compound, symmetry, method, result
Nb4InGa, C2/m, MS-B86bl, computed E_gap 0.00 eV
Pb3S3TeZn, No. 160, PBEsol, frequency of the lowest Γ-point optical mode (negative values denote imaginary frequencies) 29.24 cm-1; average high-frequency dielectric constant 12.31; zero-frequency electronic refractive index (directional average) 3.509